formula	case	method	remark	harmonic free energy of adsorption at 10 Pa (200 °C) [eV]	harmonic free energy of adsorption at 10 Pa (300 °C) [eV]	harmonic free energy of adsorption at 10 Pa (400 °C) [eV]
AlH₂(C5H7O2) on the Al-terminated NiAl(100) surface	acac: acetylacetonate	r2SCAN+rVV10//rev-vdW-DF2	the same calculation in rev-vdW-DF2 missed its lab check on binding energies; a bond is so stretched that an adsorbate may be little more than its pieces	-2.50	-2.17	-1.85